Computed values

Al diffusion along the coincident-site Mo(110)/TaN(0001) heterointerface (Ta-terminated, WC-type TaN), matched at 15:14 surface cells, rotated by 0.4°, TaN strained by 1.4% and -0.7%; DFT-PBEsol (remark: the same calculation in r2SCAN missed its lab check; an idealized interface); migration barrier of the pair of substitutional Al and a vacancy on Mo sites (along [-111]): 1.84 eV; migration barrier of the pair of substitutional Al and a vacancy on Mo sites (along [1-12]): 1.50 eV